[HISS+SOC] orthorhombic silicon monotelluride (#36), sheet, 3-layer: calculated E_gap = 1.32 eV; vs lab value: bulk SiTe (amorphous): optical gap 1.24 eV (mobility edge to mobility edge transition, pump-probe reflectivity)
[DFT-HSE06] trigonal SrSn₂Te₃ (112̄0) surface (#164), t_film = 11.3 Å: calculated E_gap = 0.83 eV